Computed values

Formula & Symmetry & Method & Remark & Bulk modulus B0 [GPa] & observed \\
\hline
InAsO4 & I41/amd & r²SCAN & - & 153 & - \\
W2AgCuAl8 & P312, no. 149 & EAM (force field) & doubtful: it relaxed to a cell whose proportions differ from the given one's by over 8% & 91 & - \\
hcp Ru & P63/mmc & r²SCAN & - & 341 & bulk modulus = 321 GPa (hexagonal) \\
HfMo3N4 & Pm-3m, no. 221 & SOGGA & - & 347 & - \\
W3Pt6Co2Cu & Cmmm, no. 65 & SevenNet-l3i5 (machine-learned potential) & - & 247 & - \\
CuInSO & C2/m, no. 12 & AM05 & - & 86 & - \\
Zr2CN4 & P-3m1 & PBEsol & - & 170 & - \\
Eu2Bi3 & Immm, no. 71 & PET-OMat-S (machine-learned potential) & - & 37 & - \\
MgAgP & P4/nmm & PET-MAD-S 1.6 (machine-learned potential) & - & 83 & - \\
ScGa2N3 & Imm2 & PBEsol & - & 170 & - \\
La6As2SbBi3 & C2/m, no. 12 & PET-MAD-S 1.6 (machine-learned potential) & - & 47 & - \\
Sc2Au3Ag & P4mm, no. 99 & PET-OMat-S (machine-learned potential) & - & 108 & - \\
Mg2SiTe4 & I-42m, no. 121 & PET-MAD-S 1.6 (machine-learned potential) & - & 24 & - \\
Ba3La & I4/mmm, no. 139 & PBEsol & - & 11 & - \\
CaLiYIn & F-43m & HSE06 & - & 40 & - \\
Y2CuZnAs2O2 & P-4m2, no. 115 & MACE-MPA-0 (machine-learned potential) & - & 94 & - \\
NaBHfO4 & I-4, no. 82 & PBEsol & - & 54 & - \\
La2SSe2 & Immm, no. 71 & PBEsol & - & 45 & - \\
Ag2ZnSiS2TeSe & Cm & PBEsol & - & 59 & - \\
TiNiCo4 & F-43m, no. 216 & MACE-MPA-0 (machine-learned potential) & - & 209 & - \\
Ti3CN2 & I4/mmm, no. 139 & r²SCAN & - & 284 & - \\
ScInN2 & Pmmn, no. 59 & PBEsol & - & 194 & - \\
Ag2Te2Se & C2/m, no. 12 & PBEsol & - & 62 & - \\
Mg3CdO4 & C2/m, no. 12 & PBEsol & - & 151 & - \\